DFT results

formula & system & functional & remark & result \\
\hline
H-covered Ge(001)-2×1 & neutral In atom on Ge's site, 1.28 nm² cell & RPBE//r2SCAN+rVV10 & r2SCAN+rVV10 missed its lab check & E$_{seg}$, 9th → 1st (outermost) layer (negative if favorable) -0.21 eV; layer-9-to-layer-2 segregation energy, negative values favour segregation -0.09 eV; third-layer segregation energy between the dimer rows, referenced to the ninth layer, negative if favourable -0.33 eV; E$_{seg}$(9→3), site below a dimer row, negative = favourable 0.28 eV; ΔE$_{seg}$ (L9 → L4, trough site between dimer rows), <0 favourable -0.15 eV; energy of the atom in the fourth layer under a dimer row relative to the ninth layer 0.26 eV \\
amorphous In-Ga-Zn-O (In:Ga:Zn = 2:1:3) & O atom (of a hydroxyl; neighbours In at 2.12 Å (which has 4 O), In at 2.32 Å (5 O), In at 2.60 Å (6 O); H at 0.973 Å; 0.97 Å from the defect) at interstitial H (charge +1; as a hydroxyl; nearest metals In at 2.5 Å, In at 2.7 Å, In at 2.8 Å, Zn at 2.9 Å and Zn at 3.1 Å) & r2SCAN meta-GGA & not checked against measurements; a learned potential made the glass; without the cell's charged background, about 0.2 eV higher per unit of positive charge; with the core hole its sign may differ & ΔE$_{B}$(O 1s, initial state) with respect to the pristine-film O average 1.29 eV; O 1s binding energy shift in the initial-state approximation, relative to the same atom without the defect 1.48 eV \\
amorphous-phase TiO$_{2}$ & reaction Ti-O + CH3OH → Ti-OCH3 + H-O of one molecule with one Ti-O bond, scission of one 1.93 Å bond chosen for its low-energy product, with 5 O around the attacked titanium and 2 Ti subtending 155° at the leaving oxygen & PBE0-D3(BJ) on r2SCAN+rVV10 geometries & a learned potential made the glass; the attacked bond doesn't fully break & theoretical E$_{g}$ (Γ point, TS) 4.82 eV; theoretical band gap E$_{g}$ of the simulation cell (Γ point, product) 4.49 eV \\
organosilicate glass (SiCOH) with one methyl group to each Si (modelled as Si22C22O33H66) & reaction Si-O + CH3OH → Si-OCH3 + H-O of one molecule with one Si-O bond, at one 1.64 Å bond picked for a low transition state, with the attacked Si bonded to 3 O and 1 C, and the leaving O to 2 Si at an angle of 127° to the bond & transition-state theory on r2SCAN+rVV10 & not checked against measurements; the glass is a bond-switching model; no tunnelling or back reaction & common logarithm of the preexponential factor A in s⁻¹ (T = 25 °C, zero-point contribution included) 12.5; log10 of the first-order rate constant in s⁻¹ at 400 °C for a molecule adjacent to the bond 0.2; common logarithm of the rate per bond in s⁻¹ at sorption equilibrium with 1 bar of gas at 400 °C -3.3; common logarithm of the preexponential factor A in s⁻¹ (T = 400 °C, zero-point contribution included) 11.8; log10 of the first-order rate constant in s⁻¹ at 900 °C for a molecule adjacent to the bond 4.9; common logarithm of the rate per bond in s⁻¹ at sorption equilibrium with 1 bar of gas at 900 °C 0.1 \\
the reaction TaI2* → TaI* + I* on Al-terminated Al3Ta(110) precovered with 9.3 C per nm² & 1.4 nm² cell & RPBE//rev-vdW-DF2 & the surface itself rearranges; the layer rearranges into a lower form than its reference; the layer has a lower arrangement that the search missed; counts from the reactant's rearranged layer; the top may be too high, as its layer is in a higher form than the reactant's; the search may have missed a lower arrangement of the layer; may include a further rebuilding of the surface & reverse barrier referenced to the products adsorbed separately 0.85 eV \\
a-InGaO (In:Ga = 1:1) & In atom (neighbours O at 2.09, 2.11, 2.25 and 2.35 Å; H at 1.73 Å; nearest metal In at 3.15 Å; 1.73 Å from the defect) at an O vacancy with one H 2.5 Å away (charge -1; as H on metal; the missing O was bonded to 3 In; the metals nearest to the vacant site are In at 1.6 Å, In at 1.9 Å, In at 2.2 Å, Ga at 3.2 Å and In at 3.5 Å) & LAK ΔSCF on r2SCAN geometries & not checked against measurements; a learned potential made the glass; metals trap two of the electrons, and in HSE06 such forms are almost never as stable as charge +1; without the cell's charged background, about 0.2 eV higher per unit of positive charge & In 3d core-level shift (CLS) from the mean In binding energy in the pristine film -0.31 eV \\
a bilayer of GaSe-type GaInS2 (S-In-Ga-S from the bottom) on SnSe2 in AbC BccB stacking & sites lettered from the bottom, anions in capitals, strained to a common lattice & rev-vdW-DF2 with spin-orbit coupling & not checked against measurements & Γ-point valence band edge referenced to the upper vacuum level -5.678 eV; VBM weight on layer 1 from the bottom 100 %; VBM weight on layer 2 from the bottom 0.00 %; M-point conduction-band minimum (CBM) measured from the upper-surface vacuum level -5.144 eV; layer-resolved CBM weight (layer 1, numbered bottom to top) 96 %; layer-resolved CBM weight (layer 2, numbered bottom to top) 4 % \\
hydroxylated m-HfO$_{2}$(001) surface at a bridging OH coverage of 7.6 nm⁻² & band of the bend of OH bonded to two Hf (mixed with the antisymmetric Hf-O stretch of OH bonded to two Hf; symmetric Hf-O stretch of OH bonded to two Hf; the 4th highest in wavenumber of 5 such; one mode per cell) at the reacting site before the step O-H* + HfCl4 → O-HfCl3* + HCl, cell area 1.1 nm² & r2SCAN+rVV10 & less sure, as it couples to atoms that were held & weight of the assigned motion in the band 39 % \\